Simulation summary

2H-WTe2, (0001) plane strained biaxially by +1.6% | r2SCAN+rVV10 | ε⊥ (normal to the (0001) plane) -0.792 %